Computed values

PET-MAD-S 1.6 (machine-learned potential) gives MgIrLi2 (F-43m) a shear modulus (Hill average) of 23.77 GPa, a Young's modulus (Hill average) of 63.81 GPa, an energy relative to the I4/mmm structure of -14.99 meV/atom and a Poisson's ratio (Hill average) of 0.343.
HSE06+D3 predicts that MnO3Cl (Cmc21) (at 6 GPa) has a calculated band gap of 2.80 eV.
HISS predicts that ordered Ba0.5Ca0.5Zn (R3m) has a calculated band gap of 0.00 eV.
PBEsol predicts that Na2AuGaF6 (C2/m) (+1% biaxial strain in the (100) plane, other dimensions held) has a mean electron mass of 0.83 m_e.
rVV10 predicts that C6H12AgN2O8 (P-1) (+1.2% biaxial strain in the (001) plane) has a density of states within about 0.4 eV of the Fermi level of 0.097 states/eV per atom, an energy relative to the unstrained cell of 0.244 meV/atom and a mean in-plane stress, positive in tension of 0.368 GPa.
PET-OMAD-S (machine-learned potential) gives Ti6CrSb2 (Amm2) (at 12 GPa) a volume of 15.7 Å³/atom.
PBEsol predicts that TaCoNiAl5 (Pmm2) has a bulk modulus of 148 GPa.
r2SCAN gives Li2TaBiSe6 (R-3) an energy of formation of -0.65 eV/atom.
HSE06 gives Mg6InAl (P4/mmm) a calculated band gap of 0.00 eV.
PBEsol predicts that Fe2NiB (I-4) (-0.5% uniaxial strain along [001]) has a net moment of 0.95 μB/atom.
TPSS predicts that HfZrCSi (R3m) (on the lattice of HfTaCSi) has a calculated band gap of 0.00 eV.
PBEsol gives LaLuSc2Se6 (P3m1) (-4.5% uniaxial strain along [1-100]) a volume of 25.0 Å³/atom.
r2SCAN predicts that Pd3Zn8 (C2/m) has a density of states within about 0.4 eV of the Fermi level of 0.248 states/eV per atom.
HSE06 predicts that Rb2ZrI3Br3 (R-3m) (at 2 GPa) has a calculated band gap of 2.64 eV.
PET-MAD-S 1.6 (machine-learned potential) predicts that Ba2GaNbO6 (Fm-3m) has a volume of 13.1 Å³/atom.
r2SCAN+D3(BJ) predicts that Sc3SnN2 (P63/mmc) has a volume of 14.8 Å³/atom.